Computed values

Formula; System; Functional; Remark; Result
a-Al2O3 with a surface OH coverage of 7.2 per nm²; "reaction O-H* + MoO2Cl2 → O-MoO2Cl* + HCl at a full inhibitor layer of pyridine (bound by pyridine → pyridine*; 0.9 per nm²), surface cell area 1.11 nm², p = 10 Pa"; transition-state theory on HSE06-D3(BJ)//r2SCAN+rVV10; "not checked against measurements; one patch of a glass that a learned potential made; the slab has a lower form; with estimated vibrations"; "Arrhenius activation energy of the reaction from the adsorbed state (400 °C) 0.85 eV; log10 of the rate constant of the reaction from the adsorbed state in s⁻¹ (400 °C) 6.8; log10 of the reaction probability per collision (400 °C) 0.0"
amorphous Si3N4 surface with 4.3 NH2 nm⁻² and 4.3 NH nm⁻²; "reaction N-H* + Hf(MeCp)2Me(OMe) → N-Hf(MeCp)2(OMe)* + CH4 (Hf(MeCp)2Me(OMe) = methoxo(methyl)bis(methylcyclopentadienyl)hafnium) at a full inhibitor layer of acetylacetone (enol) (bound by Hacac + NH2* → C5H7O2* + NH3; 3.4 per nm²), less one molecule per cell,, surface cell area 1.16 nm², p = 10 Pa"; transition-state theory on ωB97M-V//r2SCAN+rVV10; "not checked against measurements; an unconfirmed saddle; its edge-sharing tetrahedra may be unusually reactive; one patch of a glass that a learned potential made; the slab has a lower form; with estimated vibrations"; "Arrhenius activation energy of the reaction from the adsorbed state (250 °C) 2.40 eV; log10 of the rate constant of the reaction from the adsorbed state in s⁻¹ (250 °C) -12.9; log10 of the reverse rate constant in s⁻¹ (250 °C) -1.2; log10 of the reaction probability per collision (250 °C) -22.2"
a-SiO2 with a surface OH coverage of 4.1 per nm²; "reaction O-H* + HfCl4 → O-HfCl3* + HCl at a full inhibitor layer of acetic acid (bound by AcOH + OH* → C2H3O2* + H2O; 3.4 per nm²), surface cell area 1.45 nm², p = 10 Pa"; transition-state theory on rev-vdW-DF2//r2SCAN+rVV10; "not checked against measurements; one patch of a glass that a learned potential made; the slab has a lower form; with estimated vibrations"; "Arrhenius activation energy of the reaction from the adsorbed state (250 °C) 1.17 eV; log10 of the rate constant of the reaction from the adsorbed state in s⁻¹ (250 °C) 1.8; log10 of the reaction probability per collision (250 °C) -5.3"
bare (0001) face of cobalt; reaction MoOCl4 → MoOCl3* + Cl*, surface cell area 0.84 nm², p = 10 Pa; transition-state theory on r2SCAN+rVV10; "this method missed its lab check on sticking probabilities; a lower path may exist; its electronic state is in doubt; the adsorbed molecule has a nearly broken bond; with estimated vibrations"; "Arrhenius activation energy of the reaction from the adsorbed state (250 °C) 0.40 eV; log10 of the prefactor of the reaction from the adsorbed state in s⁻¹ (250 °C) 12.5; log10 of the rate constant of the reaction from the adsorbed state in s⁻¹ (250 °C) 8.7; log10 of the forward rate per site in s⁻¹, ignoring the reverse reaction (250 °C) 4.2"
bare TiN(100); reaction RuO4 → RuO2* + O* + O* (in which further bonds part too), 1.16 nm² cell, gas at 10 Pa; transition-state theory on r2SCAN+rVV10; "this method missed its lab check on sticking probabilities; a higher saddle may lie on the way; other bonds change too; the adsorbed molecule has a nearly broken bond"; "Arrhenius activation energy of the reaction from the adsorbed state (250 °C) 1.75 eV; log10 of the prefactor of the reaction from the adsorbed state in s⁻¹ (250 °C) 12.9; log10 of the rate constant of the reaction from the adsorbed state in s⁻¹ (250 °C) -4.0; log10 of the forward rate per site in s⁻¹, ignoring the reverse reaction (250 °C) -4.0"
bare (110) face of tungsten; "reaction HfCp(NMe2)3 → C11H22HfN3* + H* (by C-H scission; HfCp(NMe2)3 = (cyclopentadienyl)tris(dimethylamido)hafnium) at a full inhibitor layer of hexanethiol (bound by HexSH → C6H13S* + ½ H2; 6.1 per nm²), less one molecule per cell,, surface cell area 1.48 nm², p = 10 Pa"; transition-state theory on rev-vdW-DF2//r2SCAN+rVV10; "not checked against measurements; from a constrained structure, not a true saddle; the inhibitors move aside, over an unknown barrier; the reference layer relaxed to a lower form; with estimated vibrations"; "Arrhenius activation energy of the reaction from the adsorbed state (250 °C) 5.91 eV; log10 of the rate constant of the reaction from the adsorbed state in s⁻¹ (250 °C) -48.7; log10 of the reaction probability per collision (250 °C) -62.3"
bare (110) face of molybdenum; reaction CF3C2H4SH → C3H4F3S* + H* (by S-H scission), surface cell area 1.12 nm², p = 10 Pa; transition-state theory on r2SCAN+rVV10; this method missed its lab check on sticking probabilities; "Arrhenius activation energy of the reaction from the adsorbed state (250 °C) 0.15 eV; log10 of the prefactor of the reaction from the adsorbed state in s⁻¹ (250 °C) 12.5; log10 of the rate constant of the reaction from the adsorbed state in s⁻¹ (250 °C) 11.1; log10 of the reverse rate constant in s⁻¹ (250 °C) -5.6; log10 of the reaction probability per collision (250 °C) 0.0"
bare (0001) face of ruthenium; "reaction Ru(EtCp)2 → C14H17Ru* + H* (by C-H scission; Ru(EtCp)2 = bis(ethylcyclopentadienyl)ruthenium) at a full inhibitor layer of benzotriazole (bound by benzotriazole → C6H5N3*; 1.9 per nm²), surface cell area 1.57 nm², p = 10 Pa"; transition-state theory on r2SCAN+rVV10; "not checked against measurements; with estimated vibrations"; "Arrhenius activation energy of the reaction from the adsorbed state (250 °C) 0.16 eV; log10 of the prefactor of the reaction from the adsorbed state in s⁻¹ (250 °C) 12.8; log10 of the rate constant of the reaction from the adsorbed state in s⁻¹ (250 °C) 11.3; log10 of the reverse rate constant in s⁻¹ (250 °C) 8.4; log10 of the reaction probability per collision (250 °C) 0.0"
amorphous HfO2 with 6.7 OH per nm²; "reaction O-H* + HfCl4 → O-HfCl3* + HCl at a full inhibitor layer of ethanethiol (bound by EtSH + OH* → C2H5S* + H2O; 3.3 per nm²), 1.19 nm² cell, gas at 10 Pa"; transition-state theory on rev-vdW-DF2//r2SCAN+rVV10; "not checked against measurements; from a constrained structure, not a true saddle; one patch of a glass that a learned potential made; with estimated vibrations"; "Arrhenius activation energy of the reaction from the adsorbed state (250 °C) 0.57 eV; log10 of the rate constant of the reaction from the adsorbed state in s⁻¹ (250 °C) 7.6; log10 of the reaction probability per collision (250 °C) -0.2"
bare (111) face of copper; "reaction C6H9* + H2O → hexyne + OH* at a full inhibitor layer of 3-hexyne (bound by hexyne → C6H9* + ½ H2; 2.7 per nm²), surface cell area 1.48 nm², p = 10 Pa"; transition-state theory on r2SCAN+rVV10; "this method missed its lab check on layers' densities and losses; a higher saddle may lie on the way"; "Arrhenius activation energy of the reaction from the adsorbed state (250 °C) 0.49 eV; log10 of the prefactor of the reaction from the adsorbed state in s⁻¹ (250 °C) 10.6; log10 of the rate constant of the reaction from the adsorbed state in s⁻¹ (250 °C) 5.9; log10 of the reverse rate constant in s⁻¹ (250 °C) 2.5; log10 of the reaction probability per collision (250 °C) -5.8"